Crystal & Symmetry & Case & Method & Ionization potential [eV] \\
\hline
α-YSF(100) surface & - & 9.3 Å film & SG4 & 5.37 \\
Pb₂Sn₄S₃Se₃(10-10) surface & P-3m1 & 10.8 Å film & BEEF-vdW & 4.84 \\
KAsF₆(11-20) surface & R-3m & 11.2 Å film & r2SCAN & 10.00 \\
In5PAsSb3 & Imm2 & (010) surface, 8.9 Å film & r2SCAN & 4.82 \\
SnPtO₄(010) surface & Cmmm & 6.6 Å film & HISS+SOC & 8.11 \\
K2AgAuTe2 & P-6m2 & (11-20) surface, 4.7 Å film & r2SCAN & 4.14 \\
Hf₃Ti₂S₁₀ & - & Se_S defect (site 3 of 5) in a sheet, 1 in 20 & HSE06 & 6.68 \\
Na₅GaGe₂(100) surface & P2₁/m & 11.1 Å film & r2SCAN & 2.49 \\